Calculations on trigonal magnesium arsenide with r2SCAN+rVV10 yield a shear modulus of 28 GPa and an E of 73 GPa. Calculations on IrSbS (Pmn21, orthorhombic) with r2SCAN+rVV10 yield a shear modulus of 85 GPa and an E of 214 GPa. Calculations on K3Bi2(AsO4)3 (C2/c, monoclinic) with r2SCAN yield a shear modulus of 30 GPa and an E of 74 GPa. Calculations on the nickel manganese oxide Ni3MnO4 (Pm-3m, cubic) with r2SCAN+U yield a shear modulus of 94 GPa and an E of 243 GPa. With r2SCAN, we obtain for the hafnium indium lead boride Hf3InPbB4 (P3m1, trigonal) a shear modulus of 97 GPa and an E of 233 GPa. With r2SCAN+rVV10, we obtain for Ca8MgCd3As4Te6 (Pm) a shear modulus of 31 GPa and an E of 76 GPa. With r2SCAN, we obtain for the scandium zirconium phosphide ScZrP2 (I41/amd, tetragonal) a shear modulus of 80 GPa and an E of 198 GPa. With r2SCAN+U, we obtain for the cadmium aluminum oxide CdAlO2 (R-3m, rhombohedral) a shear modulus of 55 GPa and an E of 147 GPa. Calculations on Mo7Si15BAsO48 (P1, triclinic) with r2SCAN+U yield a shear modulus of 62 GPa and an E of 158 GPa. Calculations on the indium aluminum nitride In4AlN5 (Cm, monoclinic) with r2SCAN yield a shear modulus of 66 GPa and an E of 173 GPa. Calculations on K2Ag8MnAl5F28 (P2/m, monoclinic) with r2SCAN+rVV10 yield a shear modulus of 23 GPa and an E of 60 GPa. Calculations on EuAu2In4 intermetallic (Pnma, orthorhombic) with r2SCAN yield a shear modulus of 27 GPa and an E of 73 GPa. Calculations on W4CoIr3 intermetallic (Pmm2, orthorhombic) with r2SCAN yield a shear modulus of 165 GPa and an E of 422 GPa. Calculations on the lithium hafnium nitride Li3Hf9N11 (P-3m1, trigonal) with r2SCAN yield a shear modulus of 162 GPa and an E of 395 GPa. With r2SCAN+rVV10, we obtain for LaHgBi2 intermetallic (P4/mmm, tetragonal) a shear modulus of 21 GPa and an E of 57 GPa. With r2SCAN, we obtain for Tl13Sb5O2 (P-1, triclinic) a shear modulus of 8 GPa and an E of 21 GPa. With r2SCAN, we obtain for Ni7RhAs7Se8S (P1, triclinic) a shear modulus of 60 GPa and an E of 150 GPa. With r2SCAN, we obtain for bismuth orthoborate (P63, hexagonal) a shear modulus of 29 GPa and an E of 76 GPa. Calculations on Mg2Ti4N3 (R-3m) with r2SCAN yield a shear modulus of 90 GPa and an E of 220 GPa. With r2SCAN, we obtain for the rubidium sodium palladium phosphide RbNa2Pd3P2 (R-3m, rhombohedral) a shear modulus of 25 GPa and an E of 62 GPa. With r2SCAN, we obtain for LiSr2Mg2GaN4 (P21/m) a shear modulus of 74 GPa and an E of 179 GPa. With r2SCAN, we obtain for K5V2O6(O2)3 (P1, triclinic) a shear modulus of 12 GPa and an E of 32 GPa. Calculations on the cesium palladium iodide Cs8PdI6 (P4/mmm, tetragonal) with r2SCAN+rVV10 yield a shear modulus of 5 GPa and an E of 14 GPa. Calculations on the copper niobium oxide CuNb3O8 (P21/m, monoclinic) with r2SCAN+U+rVV10 yield a shear modulus of 20 GPa and an E of 50 GPa. With r2SCAN, we obtain for the magnesium hafnium zirconium oxide Mg2HfZrO6 (R3, rhombohedral) a shear modulus of 93 GPa and an E of 236 GPa. Calculations on palladium disulfide (P21/c, monoclinic) with r2SCAN+rVV10 yield a shear modulus of 25 GPa and an E of 63 GPa. With PBEsol, we obtain for the osmium beryllium silicide Os2BeSi2 (I4/mmm, tetragonal) a shear modulus of 149 GPa and an E of 373 GPa. With r2SCAN, we obtain for Zr(TeO3)2 (P41212, tetragonal) a shear modulus of 23 GPa and an E of 54 GPa. With r2SCAN+U, we obtain for WSi2O6 (C2/c, monoclinic) a shear modulus of 58 GPa and an E of 150 GPa. With r2SCAN, we obtain for NaTeOF5 (P1) a shear modulus of 9 GPa and an E of 22 GPa. Calculations on RhPt2 intermetallic (Immm, orthorhombic) with r2SCAN+rVV10 yield a shear modulus of 103 GPa and an E of 273 GPa. Calculations on Nb7C3N6 (P-31m, trigonal) with r2SCAN yield a shear modulus of 146 GPa and an E of 364 GPa.